Calculated properties

1. clean CoSi2(111) whose top three atomic planes are Si, Co and Si, in that order, reaction Mo(CO)6 → Mo(CO)5* + CO*, 1.10 nm² cell: rev-vdW-DF2//r2SCAN+rVV10 (remark: r2SCAN+rVV10 missed its lab check on barriers; a higher saddle may lie on the way; a lower, reacted state exists; includes a rearrangement of the surface; other bonds change too; the adsorbed molecule has a nearly broken bond) Ea from the adsorbed state 0.15 eV
2. bare TiN(100), reaction C7H5O2* → C7H5O* + O* at a full inhibitor layer of benzoic acid (bound by PhCOOH → C7H5O2* + ½ H2; 5.6 per nm²), 1.78 nm² cell: optB88-vdW//r2SCAN+rVV10 (remark: r2SCAN+rVV10 missed its lab check on layers' densities and losses) energy barrier 2.66 eV
3. amorphous HfO2 with a surface F density of 6.7 nm⁻², reaction F* + MoO2Cl2 → MoO2FCl2* (bound by one of its O in the place of that F), 1.19 nm² cell: optB88-vdW//r2SCAN+rVV10 (remark: r2SCAN+rVV10 missed its lab check on barriers; a lower path may exist; includes a rearrangement of the surface; one patch of a glass that a learned potential made; the slab has a lower form) Ea from the adsorbed state 1.11 eV
4. amorphous SiO2 with a surface F density of 4.1 nm⁻², reaction MoOCl4 → MoOCl3* + Cl* (opening one of the surface's Si-O bonds), 1.45 nm² cell: r2SCAN+rVV10 (remark: this method missed its lab check on barriers; a higher saddle may lie on the way; one patch of a glass that a learned potential made; the slab has a lower form) Ea from the adsorbed state 1.30 eV, saddle-point energy relative to the isolated reactants 0.60 eV
5. bare cubic TaN(100), distorted, reaction Mo(cht)(CO)3 → MoC10H8O3* (in which its C bonds to the surface's N; Mo(cht)(CO)3 = tricarbonyl(cycloheptatriene)molybdenum), 1.54 nm² cell: optB88-vdW//r2SCAN+rVV10 (remark: r2SCAN+rVV10 missed its lab check on barriers; a structure isn't fully relaxed; its electronic state is in doubt; the adsorbed molecule has a nearly broken bond; the ideal slab's distortion is peculiar to this cell) Ea from the adsorbed state 1.73 eV
6. bare Mo(110), reaction [C5H4N]* + MoF6 → F* + [C5H4N]MoF5* at a full inhibitor layer of pyridine (bound by pyridine → C5H4N* + ½ H2; 4.6 per nm²), 1.54 nm² cell: optB88-vdW//r2SCAN+rVV10 (remark: not checked against measurements; from a constrained structure, not a true saddle; the adsorbed precursor is ionized, so this holds only at about one per cell) Ea from the adsorbed state 2.08 eV
7. Si0.5Ge0.5(100) surface with each dimer's Si bearing OH and its Ge bearing H, on alternate sides of the dimer row, reaction MoO2Cl2 → MoO2Cl* + Cl* (opening one of the surface's Si-Ge bonds), 1.22 nm² cell: rev-vdW-DF2//r2SCAN+rVV10 (remark: r2SCAN+rVV10 missed its lab check on barriers; a lower, reacted state exists; one random arrangement of the alloy; other bonds change too) Ea from the adsorbed state 0.69 eV
8. amorphous Si3N4 with 4.3 NH2 and 4.3 NH per nm², carrying the product of N-H* + MoCp2H2 → N-MoH2(C5H5)* + CpH, reaction MoH2(C5H5)* + H2 → MoH3* + CpH, 1.16 nm² cell: ωB97M-V//r2SCAN+rVV10 (remark: not checked against measurements; a lower path may exist; includes a rearrangement of the surface; its edge-sharing tetrahedra may be unusually reactive; one patch of a glass that a learned potential made; the slab has a lower form) Ea from the adsorbed state 0.80 eV
9. hydroxylated monoclinic ZrO2(-111), with 4.5 bridging OH per nm², carrying the product of O-H* + Ru(PhEt)(Et-chd) → O-Ru(PhEt)(Et-chd·H)*, reaction Ru(PhEt)(Et-chd·H)* + H2 → Ru(Et-chd·H)(H2)* + PhEt (with further changes of bonds, with the co-reactant's H-H bond parted), 1.33 nm² cell: r2SCAN+rVV10 (remark: not checked against measurements; a lower path may exist; an unconfirmed saddle; other bonds change too; the saddle may be that of another motion) Ea from the adsorbed state 1.32 eV, saddle-point energy relative to the isolated reactants 1.06 eV
10. 2×1 reconstruction of Si(100) with one NH2 and one H coadsorbed on each dimer and NH2 at the same end of every dimer in a row, reaction N-H* + Ru(tmm)(CO)3 → N-Ru(CO)3(tmm·H)* (Ru(tmm)(CO)3 = tricarbonyl(trimethylenemethane)ruthenium), 1.18 nm² cell: HSE06-D3(BJ)//r2SCAN+rVV10 (remark: r2SCAN+rVV10 missed its lab check on barriers; the saddle may be that of another motion) Ea from the adsorbed state 1.19 eV, saddle-point energy relative to the isolated reactants 0.61 eV
11. bare Cu(111), reaction MoO2(acac)2 → MoO2(acac)* + acac* (MoO2(acac)2 = bis(acetylacetonato)dioxomolybdenum), 1.48 nm² cell: r2SCAN+rVV10 (remark: this method missed its lab check on barriers; a higher saddle may lie on the way; crowded by its periodic images; the saddle may be that of another motion) Ea from the adsorbed state 1.37 eV, saddle-point energy relative to the isolated reactants -0.82 eV
12. wurtzite CoO(0001) with 5.7 bridging OH per nm² (a model of cobalt's native oxide), carrying the product of Ru(dmbd)(CO)3 → Ru(dmbd)(CO)2* + CO, reaction Ru(dmbd)(CO)2* + H2 → RuH(CO)2(dmbd·H)*, 1.40 nm² cell: HSE06-D3(BJ)//r2SCAN+rVV10 (remark: not checked against measurements) Ea from the adsorbed state 1.32 eV, saddle-point energy relative to the isolated reactants 1.19 eV, reaction energy from the separated reactants to the adsorbed products, with the surface annealed -0.30 eV
13. bare W(110) slab, reaction MoO2Br2 → MoO2Br* + Br*, 1.13 nm² cell: rev-vdW-DF2//r2SCAN+rVV10 (remark: r2SCAN+rVV10 missed its lab check on barriers; a higher saddle may lie on the way; a lower, reacted state exists; the saddle may be that of another motion) Ea from the adsorbed state -0.01 eV
14. bare Ge(100), with buckled dimers (p(2×2)), reaction Si3H8 → Si2H5* + SiH3*, 1.28 nm² cell: optB88-vdW//r2SCAN+rVV10 (remark: r2SCAN+rVV10 missed its lab check on barriers; a lower path may exist) Ea from the adsorbed state 0.95 eV, saddle-point energy relative to the isolated reactants 0.27 eV
15. native oxide of molybdenum, modeled as amorphous MoO3 with 4.1 OH per nm², reaction Mo(C6H6)2 → Mo(C6H6)* + C6H6, 1.46 nm² cell: HSE06-D3(BJ)//r2SCAN+rVV10 (remark: r2SCAN+rVV10 missed its lab check on barriers; a higher saddle may lie on the way; a lower path may exist; from a constrained structure, not a true saddle; its electronic state is in doubt; one patch of a glass that a learned potential made; other bonds change too; the path was followed in a higher electronic state) Ea from the adsorbed state 1.32 eV
16. bare Ru(10-10) slab, reaction Ru(EtCp)2 → C14H17Ru* + H* (by C-H scission; Ru(EtCp)2 = bis(ethylcyclopentadienyl)ruthenium), 0.92 nm² cell: r2SCAN+rVV10 (remark: this method missed its lab check on barriers; crowded by its periodic images; its electronic state is in doubt; r2SCAN+rVV10's magnetism here may be an artefact; the adsorbed molecule has a nearly broken bond) Ea from the adsorbed state 0.31 eV